Computed values

Calculations on gaseous AlCl2(hfac)⁺ (doublet, cation of: dichloro(hexafluoroacetylacetonato)aluminium) with ωB97X-D3(BJ) yield a Al-Cl distance (center to ligand) of 2.045 Å, a Al-O distance (center to ligand) of 1.916 Å, a Cl-Al-Cl angle of 136 degrees, a smallest Cl-Al-O angle of 105 degrees, a largest Cl-Al-O angle of 106 degrees and a O-Al-O angle of 90 degrees.
Calculations on RuO4 adsorbed on amorphous RuO2 film on Ru(0001) bearing 3.8 OH/nm² (model of the native oxide on Ru) (1.57 nm² of surface per supercell) with transition-state theory on optB88-vdW//r2SCAN+rVV10 (remark: not checked against measurements; a structure isn't fully relaxed; includes a rearrangement of the surface; its electronic state is in doubt; one patch of a glass that a learned potential made) yield a Arrhenius activation energy of molecular desorption (250 °C) of 1.73 eV, a log10 of the rate constant of molecular desorption in s⁻¹ (150 °C) of -2.6, a log10 of the rate constant of molecular desorption in s⁻¹ (250 °C) of 1.3, a log10 of the rate constant of molecular desorption in s⁻¹ (350 °C) of 4.0 and a log10 of the rate constant of molecular desorption in s⁻¹ (450 °C) of 5.9.
Calculations on the V_{O} defect in theta-alumina (charge -1, spin 1/2, on the O site with 3 Al at a mean 1.79 Å, about Cs symmetry, nucleus: Al with 5 O at 1.89 to 2.07 Å, with the most spin) with r2SCAN on HSE06 geometries yield a quadrupole coupling eQVzz/h of ²⁷Al of -6.18 MHz and a net spin on the atom (in its Voronoi cell) of 0.281 electrons.
Calculations on tricarbonyl(trimethylenemethane)ruthenium adsorbed on a full inhibitor layer of acetic acid (bound by AcOH → C2H3O2* + ½ H2; 6.8 per nm²), less one molecule per cell, on clean Co(0001) surface (1.47 nm² of surface per supercell) with r2SCAN+rVV10 yield a shortest distance from the molecule's C to an inhibitor's H of 2.68 Å, a height of the precursor's Ru above the undisturbed layer's top heavy atom of 2.5 Å and a net Bader charge of the adsorbed molecule of -0.02 e.
Calculations on Ru4Si3 (space group Pnma, No. 62) with r2SCAN+rVV10//rev-vdW-DF2 yield a harmonic enthalpy of formation at 298 K of -0.564 eV/atom.
With rev-vdW-DF2//r2SCAN+rVV10, we obtain for the reaction O-GaMe2* + O3 → O-GaMe(CH2-OOOH)* (oxidant's insertion; following O-H* + GaMe3 → O-GaMe2* + CH4; the grafted Ga is bonded to one O and one OH of the surface) on α-cristobalite SiO2(101) with 4.9 single silanols per nm² (1.63 nm² cell) (remark: not checked against measurements; one determinant describes ozone poorly) a transition-state energy (relative to the separated reactants) of 0.53 eV and a reverse barrier of 2.50 eV.
Calculations on the tetragonal polymorph of HfO2 (P42/nmc) with 6.25% of its cation sites taken by La and 6.25% by Nb (0 GPa, Hf28La2Nb2O64 quasirandom supercell, single configuration) with HSE06 (remark: the same calculation in r2SCAN+rVV10 missed its lab check; the tetragonal cell is distorted, and is tetragonal only on average) yield a mean static permittivity (at fixed strain) of 38.3, a lowest principal static permittivity (at fixed strain) of 21.1, a middle principal static permittivity (at fixed strain) of 40.6 and a highest principal static permittivity (at fixed strain) of 53.3.
Calculations on the CHFBr⁻ + I dissociation channel of gas-phase CHFBrI⁻ (a loose complex of fragments) with ωB97M-V//ωB97X-D3(BJ) (remark: not checked against measurements) yield a dissociation energy at 0 K of 1.96 eV.
With PBEsol, we obtain for a single Ir adatom on Cu(110) under 3% of biaxial tension (remark: not checked against measurements; the adatom is metastable, as it's lower once it enters or rearranges the surface) a hopping diffusion barrier in the easiest direction of 0.526 eV, a hopping diffusion barrier in the second easiest direction of 2.101 eV and a barrier for exchange with a surface atom of 0.334 eV.
Calculations on gaseous GeCl2(NHMe2) (name: dichloro(dimethylamine)germanium) with binary-encounter-Bethe (BEB) theory on Hartree-Fock orbitals with an ωB97M-V threshold (remark: not checked against measurements) yield a peak total electron-impact ionization cross section of 17.4 Å² and an electron energy at the peak of the ionization cross section of 70 eV.
With HSE06 on r2SCAN geometries, we obtain for an H atom (neighbours Ga at 1.67 Å (which has 3 O), In at 1.99 Å (4 O); nearest O at 2.66 and 2.67 Å) at an O vacancy holding one H (charge +1; as H on metal; the missing O was bonded to 2 In and 1 Ga; nearest metals Ga at 1.9 Å, In at 2.1 Å, In at 2.5 Å, Ga at 3.3 Å and In at 3.7 Å) in amorphous InGaZnO4 with a low mass density of 4.75 g cm⁻³ (remark: such values missed their lab check, which had only other elements; a learned potential made the glass) a quadrupole coupling C_Q of ²H of 0.063 MHz and a field-gradient asymmetry η of 0.38.
Calculations on a vacant O site near the interface of (001)-oriented monoclinic HfO2 on amorphous SiO2 (2.2 Å into the amorphous SiO2 from interface 1, total charge 0, reaction: Si-Si + H2O → Si-OH + H-Si) with RPBE (remark: one path at one site in one model; a route with other bond changes is lower; an end point may not be fully relaxed; may include a change elsewhere in the stack; not checked against measurements) yield a forward barrier of 1.70 eV and a reverse barrier of 2.48 eV.
With r2SCAN+rVV10, we obtain for one V atom on free-standing monolayer h-BN with a 21.8° tilt boundary of pentagons and heptagons, with B-B bonds (where it lands from below) (remark: this method missed its lab check) a height above the sheet's mid-plane of -1.92 Å.
With r²SCAN, we obtain for C substituting for Si at the 30° Shockley partial in silicon (Si) (space group Fd-3m, No. 227) (Burgers vector 1/6⟨112⟩, line along ⟨110⟩, glide plane (111), core structure: glide set, with its core atoms paired along the line, one defect per 15.4 Å of line) (remark: this method missed its lab check) a binding energy to the dislocation (positive if they attract, charge 0) of 0.64 eV.
Calculations on the hcp Ru(0001) / fluorite PtAl2(110) junction (listed from the bottom up, matched at 15:4 surface cells, strained by up to 1.5%, close-packed rows parallel) with r²SCAN (remark: an idealized interface; a lower structure may exist) yield a net Bader charge per area of the lower Ru of -7.2 e/nm² and a net Bader charge per area of the upper PtAl2 of 7.2 e/nm².
Calculations on the gas-phase dissociative ionization e⁻ + SnCl3(NHtBu) → SnCl3⁺ + NHtBu + 2 e⁻ with r2SCAN-D4//ωB97X-D3(BJ) (remark: not checked against measurements) yield a thermochemical threshold energy at 0 K of 11.36 eV.
Calculations on an In atom (bonded to 6 O; to 5 O without the defect; 4.00 Å from the defect) at interstitial H (charge -1; as H on metal; nearest metals Zn at 1.6 Å, Ga at 1.8 Å, In at 3.0 Å, Zn at 3.5 Å and In at 3.5 Å) in In-Ga-Zn oxide (amorphous, 2:1:2 metal atomic ratio) with r²SCAN (remark: not checked against measurements; a learned potential made the glass; usually not the lowest form at this charge; includes a lasting rearrangement of the glass; without the cell's charged background, about 0.2 eV higher per unit of positive charge; with the core hole its sign may differ) yield an initial-state In 1s binding-energy shift (relative to its element's mean in the defect-free film) of -0.25 eV and an initial-state In 1s binding-energy shift (relative to the same atom without the defect) of -0.34 eV.
Calculations on RhCl2* → RhCl* + Cl* on Rh(111) with r2SCAN+rVV10//rev-vdW-DF2 (remark: this method puts whole depositions too far uphill; the slab's lower magnetic state isn't used) yield a reaction energy (each species adsorbed separately) of 0.16 eV.
With HSE06, we obtain for hydrogen hopping between interstitial positions in wurtzite beryllium oxide (path: the lowest for long-range travel within one plane, charge -1) (remark: not checked against measurements) a lowest principal value of the saddle's elastic dipole less the ground state's orientation average (positive if it expands the crystal) of -0.4 eV, a middle principal value of the saddle's elastic dipole less the ground state's orientation average (positive if it expands the crystal) of 2.0 eV and a highest principal value of the saddle's elastic dipole less the ground state's orientation average (positive if it expands the crystal) of 14.0 eV.
Calculations on substitutional N on one Si site 0.5 Å below the Si-terminated (112) surface of tetragonal MoSi2 (N displaced from the lattice site after relaxation) with rev-vdW-DF2 (remark: metastable, as a structure with a displaced host atom lies over 1 eV lower) yield a height of N above the clean surface's top atoms of -1.09 Å, a displacement of N from the lattice site of 1.01 Å, a distance from N to the nearest Si of 1.77 Å, a distance from N to the nearest Mo of 2.12 Å, a Bader charge of N of -1.58 e and a largest displacement of a host atom of 0.37 Å.
With LAK with a full core hole on r2SCAN geometries, we obtain for an O atom (neighbours Ga at 1.87 Å (which has 4 O), In at 2.11 Å (5 O), In at 2.22 Å (6 O), In at 2.58 Å (4 O); 2.07 Å from the defect) at an O vacancy (charge 0; the missing O was bonded to 3 In and 1 Ga; nearest metals In at 1.3 Å, Ga at 2.0 Å, In at 2.4 Å, In at 2.5 Å and Zn at 3.1 Å) in In-Ga-Zn oxide (amorphous, 1:2:1 metal atomic ratio) (1 eV broadening, energies calibrated against the measured ZnO peak) (remark: such values missed their lab check; a learned potential made the glass) an onset of the O K-edge absorption (where the cross-section reaches 0.25 Mb) of 531.72 eV, a centroid of the O K-edge absorption (over 528 to 548 eV) of 538.37 eV, a peak energy of the O K-edge absorption (1st of 3 peaks) of 533.3 eV, a peak energy of the O K-edge absorption (2nd of 3 peaks) of 537.4 eV and a peak energy of the O K-edge absorption (3rd of 3 peaks) of 540.0 eV.
Calculations on polar orthorhombic (Pca21) Hf0.5Zr0.5O2 with Y on 6.25% of the cation sites and compensating vacancies on 1.56% of the O sites ((111) epitaxial film, -3% biaxial strain, alloy modeled by one Hf15Zr15Y2O63 SQS) with r2SCAN+rVV10 yield an effective coordination number of O of 3.4 and a mean bond length of O of 2.118 Å.
Calculations on the gas-phase ion-pair formation e⁻ + ZnCpMe → ZnCp⁺ + CH3⁻ + e⁻ with B2GP-PLYP-D3(BJ)//ωB97X-D3(BJ) (remark: not checked against measurements) yield a thermochemical threshold energy at 0 K of 10.56 eV.
With PBE0-D3(BJ) on r2SCAN+rVV10 geometries, we obtain for the reaction Si-CH3 + HF → Si-F + CH4 of one molecule with one Si-CH3 bond in porous organosilica glass (SiCOH) with Me/Si = 2/3 (simulation cell: Si27C18O45H54) (site selected as typical, Si–C distance 1.84 Å, first shell of 3 O and 1 C for the attacked Si, 3 H and 1 Si for the leaving C, Si–C–neighbor angles 111°, 111°, 111°) (remark: the glass is a bond-switching model) a calculated gap of the cell at Γ (before the molecule comes) of 7.82 eV, a calculated gap of the cell at Γ (with the molecule beside it, before it reacts) of 7.90 eV, a calculated gap of the cell at Γ (at the transition state) of 7.76 eV and a calculated gap of the cell at Γ (in the product) of 7.83 eV.
With r2SCAN+rVV10, we obtain for the TiN/o-Hf0.5Zr0.5O2/TiN stack in short circuit ((001)-oriented Pca2_1 film, Ti-terminated (111) electrodes) (8 cation planes thick, ordered alloy, rock-salt TiN strained to fit the film, abrupt single-domain model, polarization counted from cubic fluorite, polarized from bottom to top, with one O vacancy between cation planes 4 and 5 from the bottom, on a site that is threefold in the bulk, one per 79 Å², neutral cell) (remark: not checked against measurements; the film became distorted at an interface) a vacancy formation energy (relative to O2 at 0 K, uncorrected) of 6.90 eV, a number of electrons that the defect gives the bottom electrode's own atoms (Bader) of -0.01 and a number of electrons that the defect gives the top electrode's own atoms (Bader) of 0.00.
Calculations on the formation of Ta((CH3)3CNH)(N(CH3)2)3(NH2) from Ta((CH3)3CN)(N(CH3)2)3 and NH3 in the gas phase with ωB97X-D3(BJ) yield a Hirshfeld charge on the Ta in the product of 0.72 e.
Calculations on Li on Ti's site in anatase TiO2 (space group I41/amd) with r²SCAN (remark: the spin is unsure; this charge state isn't settled) yield a local moment on the Li atom (charge +2, in its PAW sphere) of -0.01 μB, a local moment on the Li atom (charge +1, in its PAW sphere) of 0.00 μB and a local moment on the Li atom (charge 0, in its PAW sphere) of 0.00 μB.
With r²SCAN, we obtain for D0a Cu3Al (axes labelled so that a is shorter than b) (remark: not checked against measurements) a Fermi surface area summed over both spins of 39.7 Å⁻², a mean Fermi velocity of 10.5 ×10⁵ m/s and a density of states at the Fermi level of 0.309 states/(eV atom).
Calculations on the reaction [Pb(H2O)6]²⁺ ⇌ [Pb(OH)(H2O)4]⁺ + H2O + H⁺ in aqueous solution with r2SCAN-D4/SMD//B3LYP-D4 with 12 explicit outer waters (remark: the same calculation in ωB97M-V/SMD missed its lab check; the method's mean absolute error on like measurements is 2.6 log units) yield a pKa at 25 °C of 3.7.
Calculations on the second reaction intermediate (IM2) in the aqueous-phase Si–Ge scission of the SiGe model cluster SiH(GeH3)(OH)-GeH3 by HF (3 further explicit waters, etchant at 1 mol/L, associative path; at this point: with the bond broken and a new group on the center) with ωB97M-V/SMD//B3LYP-D4 yield an intrinsic atomic orbital charge on the central Si of 1.30 e, an intrinsic atomic orbital charge on the leaving Ge of -0.31 e and a Si-F Wiberg bond order (new bond) of 0.58.
Calculations on the reaction Ni(iPr-amd)2* → Ni(CH3CH(CH3)NC(CH3)NC(CH3)CH3)(iPr-amd)* + H* on Al/Ni-terminated NiAl(110) (iPr-amd: N,N'-diisopropylacetamidinate) with harmonic transition-state theory on r2SCAN+rVV10//rev-vdW-DF2 (remark: the same calculation in rev-vdW-DF2 missed its lab check on barriers) yield a log10 of the forward rate constant in s⁻¹ (200 °C) of 3.6, a log10 of the forward rate constant in s⁻¹ (300 °C) of 5.3, a log10 of the forward rate constant in s⁻¹ (400 °C) of 6.6, a log10 of the backward rate constant in s⁻¹ (300 °C, per site at unit coverages) of -1.4 and a log10 of the reaction probability per collision from the gas (300 °C) of 0.0.
Calculations on the Mn_{Si} defect in 4H-silicon carbide (4H polytype, charge 0, spin 3/2, on the hexagonal site of Si, about C3v symmetry, nucleus: Mn with 4 C at 1.96 to 2.00 Å, part of the defect and with the most spin) with HSE06 (remark: not checked against measurements; may be spin-contaminated) yield a quadrupole coupling eQVzz/h of ⁵⁵Mn of -94.9 MHz and a field-gradient asymmetry η of 0.00.